{"formula": "gas-phase reaction W(OtBu)6 + H2O → W(OH)(OtBu)5 + tBuOH", "xc": "ωB97M(2)//PBE0-D3(BJ)", "remark": "not checked against measurements; the barrier from the reactants' complex may be much higher", "activation enthalpy at 298 K (one step, from separated reactants) [kJ/mol]": 149.3}
{"formula": "vapor-phase ligand metathesis of Ga(CH3)3 with SiH2I2 giving Ga(CH3)2I and SiH2ICH3", "xc": "PBE0-D3(BJ)//ωB97X-D3(BJ)", "remark": "not checked against measurements", "activation enthalpy at 298 K (from separated reactants, singlet path) [kJ/mol]": 75.3}